OH-terminated amorphous Al₂O₃ (7.2 OH nm⁻²), reaction O-H* + Ru(chd)(CO)3 → O-Ru(CO)3(chd·H)* (Ru(chd)(CO)3 = tricarbonyl(1,3-cyclohexadiene)ruthenium), in-plane cell area 1.11 nm², pressure of the gas 10 Pa; transition-state theory on r2SCAN+rVV10 (remark: this method missed its lab check on sticking probabilities; a lower path may exist; one patch of a glass that a learned potential made; the product can fall back, so it assumes a further step that takes 1 s; the slab has a lower form; with estimated vibrations); log10 of the net rate per site in s⁻¹, ignoring competing reactions (150 °C): -16.0; log10 of the net rate per site in s⁻¹, ignoring competing reactions (250 °C): -15.6; log10 of the net rate per site in s⁻¹, ignoring competing reactions (350 °C): -15.4; log10 of the net rate per site in s⁻¹, ignoring competing reactions (450 °C): -15.2
a-Si₃N₄ slab terminated by NH₂ (4.3 nm⁻²) and NH (4.3 nm⁻²), reaction [C2F3O2]* + Mo(CO)6 → [C2F3O2]Mo(CO)5* + CO at a full inhibitor layer of CF3COOH (bound by CF3COOH + NH2* → C2O2F3* + NH3; 3.4 per nm²), in-plane cell area 1.16 nm², pressure of the gas 10 Pa; transition-state theory on r2SCAN+rVV10 (remark: not checked against measurements; its edge-sharing tetrahedra may be unusually reactive; one patch of a glass that a learned potential made; the slab has a lower form; with estimated vibrations); log10 of the net rate per site in s⁻¹, ignoring competing reactions (150 °C): -10.4; log10 of the net rate per site in s⁻¹, ignoring competing reactions (250 °C): -8.4; log10 of the net rate per site in s⁻¹, ignoring competing reactions (350 °C): -7.0
methylated a-SiO₂ (SiOCH model) with 2.8 Si-CH₃ and 1.4 OH per nm², reaction Ru(acac)2(CO)2 → Ru(acac)2(CO)* + CO (Ru(acac)2(CO)2 = bis(acetylacetonato)dicarbonylruthenium), in-plane cell area 1.45 nm², pressure of the gas 10 Pa; transition-state theory on optB88-vdW//r2SCAN+rVV10 (remark: r2SCAN+rVV10 missed its lab check on sticking probabilities; one patch of a glass that a learned potential made; the slab may have a lower form; with estimated vibrations); log10 of the net rate per site in s⁻¹, ignoring competing reactions (150 °C): -8.6; log10 of the net rate per site in s⁻¹, ignoring competing reactions (250 °C): -7.5; log10 of the net rate per site in s⁻¹, ignoring competing reactions (350 °C): -6.8; log10 of the net rate per site in s⁻¹, ignoring competing reactions (450 °C): -6.3
clean W(110) surface, reaction MoCp2H2 → MoC10H10* + H* + H* (in which further bonds part too; MoCp2H2 = bis(cyclopentadienyl)dihydridomolybdenum), in-plane cell area 1.13 nm², pressure of the gas 10 Pa; transition-state theory on r2SCAN+rVV10 (remark: this method missed its lab check on sticking probabilities; assumes that the H is carried off; no saddle was found; other bonds change too; the adsorbed molecule has a nearly broken bond; the path is probably at a poor site; with estimated vibrations); log10 of the net rate per site in s⁻¹, ignoring competing reactions (150 °C): 2.5; log10 of the net rate per site in s⁻¹, ignoring competing reactions (250 °C): 4.1; log10 of the net rate per site in s⁻¹, ignoring competing reactions (350 °C): 4.1; log10 of the net rate per site in s⁻¹, ignoring competing reactions (450 °C): 4.1
clean Ru(0001) surface, reaction TiCl4 → TiCl3* + Cl* at a full inhibitor layer of acetic acid (bound by AcOH → C2H3O2* + ½ H2; 7.6 per nm²), in-plane cell area 1.57 nm², pressure of the gas 10 Pa; transition-state theory on r2SCAN+rVV10 (remark: not checked against measurements; the adsorbed precursor is ionized, so this holds only at about one per cell; the inhibitors move aside, over an unknown barrier; the product can fall back, so it assumes a further step that takes 1 s; with estimated vibrations); log10 of the net rate per site in s⁻¹, ignoring competing reactions (150 °C): -19.9; log10 of the net rate per site in s⁻¹, ignoring competing reactions (250 °C): -18.5; log10 of the net rate per site in s⁻¹, ignoring competing reactions (350 °C): -17.6
OH-terminated amorphous HfO₂ (6.7 OH nm⁻²), reaction Hf(NMe2)4 → HfC8H24N4(H)* (in which the surface's O-H bond parts, with what it took from the surface in brackets; Hf(NMe2)4 = tetrakis(dimethylamido)hafnium) at a full inhibitor layer of trichloro(propyl)silane (bound by Si(nPr)Cl3 + H* → SiC3H7Cl2* + HCl; 2.5 per nm²), less one molecule per cell,, in-plane cell area 1.19 nm², pressure of the gas 10 Pa; transition-state theory on optB88-vdW//r2SCAN+rVV10 (remark: not checked against measurements; a product has no bond to the surface, and might desorb; one patch of a glass that a learned potential made; the product can fall back, so it assumes a further step that takes 1 s; with estimated vibrations); log10 of the net rate per site in s⁻¹, ignoring competing reactions (150 °C): -6.4; log10 of the net rate per site in s⁻¹, ignoring competing reactions (250 °C): -9.1; log10 of the net rate per site in s⁻¹, ignoring competing reactions (350 °C): -11.0